4H-SiC [P6<sub>3</sub>mc, #186], point defect La<sub>C</sub>, substitutional site 2b, coordination number 4 with Si ligands, mean bond length at the site 1.88 Å
functional: r²SCAN
remark: this charge state isn't settled
shortest La–Si separation, defect charge +5: 2.59 Å
magnitude of the La displacement from its lattice site for defect charge +5: 0.44 Å
shortest La–Si separation, defect charge +3: 2.49 Å
magnitude of the La displacement from its lattice site for defect charge +3: 0.91 Å
shortest La–Si separation, defect charge +2: 2.61 Å
magnitude of the La displacement from its lattice site for defect charge +2: 0.66 Å

Si, point defect La<sub>Si</sub>
functional: HSE
shortest La–Si separation, defect charge +1: 2.79 Å
magnitude of the La displacement from its lattice site for defect charge +1: 1.12 Å
shortest La–Si separation, defect charge 0: 2.89 Å
magnitude of the La displacement from its lattice site for defect charge 0: 1.13 Å
shortest La–Si separation, defect charge -1: 2.82 Å
magnitude of the La displacement from its lattice site for defect charge -1: 1.15 Å